Calculated properties

C3 P3 Ta2 V4 (C2/c)
functional: r²SCAN
resistivity times mean free path along worst axis: 17.0 ×10⁻¹⁶ Ω m²

Co1 La8 Ni2 (C2/m)
functional: r²SCAN
resistivity times mean free path along worst axis: 41.4 ×10⁻¹⁶ Ω m²
spin polarisation of current: 5 %

MoNi14Ga (P4/mmm)
functional: r²SCAN
resistivity times mean free path along worst axis: 19.0 ×10⁻¹⁶ Ω m²
spin polarisation of current: 30 %

Ag1 Pd2 Y1 (P4/mmm)
functional: r²SCAN
resistivity times mean free path along worst axis: 34.4 ×10⁻¹⁶ Ω m²